compound, symmetry, system, method, remark, result
Sc3Zn2In, P4/mmm, "Mg substituting for In, 25% Mg", PBEsol, -, density of states within about 0.4 eV of the Fermi level 0.790 states/eV per atom
Mg2BiN, R-3m, -, WC, -, density of states within about 0.4 eV of the Fermi level 0.144 states/eV per atom
ordered Zr0.5Ti0.5TaSi4, Amm2, "neutral Zr-on-Ta antisite, 36-site supercell", PBEsol, doubtful: it relaxed to a cell whose proportions differ from the given one's by over 8%, density of states within about 0.4 eV of the Fermi level 0.398 states/eV per atom
Ba3Bi4O12, Im-3, "neutral Ba vacancy, 38-site supercell", rev-vdW-DF2, -, density of states within about 0.4 eV of the Fermi level 0.154 states/eV per atom
Mg2RhAl3, P6_3/mmc, -, PBEsol, -, density of states within about 0.4 eV of the Fermi level 0.386 states/eV per atom; shear modulus (Hill average) 50.41 GPa; Young's modulus (Hill average) 128.7 GPa; elastic constant C11 152.8 GPa; elastic constant C12 64.79 GPa; elastic constant C13 60.89 GPa
Sc4CuTe, P21/m, "I substituting for Te, 1 in 4", optB88-vdW, -, density of states within about 0.4 eV of the Fermi level 1.144 states/eV per atom
Hf3Ir2CuAl3, P31m, "In on the Ir site, 1 out of 6", HSE06, -, density of states within about 0.4 eV of the Fermi level 0.257 states/eV per atom
Zr6AlC4, P2_1/m, "neutral Al vacancy, 44-site supercell", PBEsol, -, density of states within about 0.4 eV of the Fermi level 0.421 states/eV per atom
ScAu5, P-62m, "Cd substituting for Au (next to 10 Au and 2 Sc), 1 in 30", r²SCAN+SOC, -, density of states within about 0.4 eV of the Fermi level 0.481 states/eV per atom
Pd2Cu3Ag2, Cm, -, PBEsol, -, density of states within about 0.4 eV of the Fermi level 0.306 states/eV per atom; energy of mixing from Pd2Ag5 and Pd2Cu5 in the C2/m structure 50.12 meV/atom
Hf6RuAl2, P-62m, "neutral Ru-on-Hf antisite (13-fold site), 27-site supercell", AM05, -, density of states within about 0.4 eV of the Fermi level 0.915 states/eV per atom
Ta3Ir5, Cmmm, "neutral Ir-on-Ta antisite (next to 10 Ir and 2 Ta), 32-atom cell", HSE06, -, density of states within about 0.4 eV of the Fermi level 0.438 states/eV per atom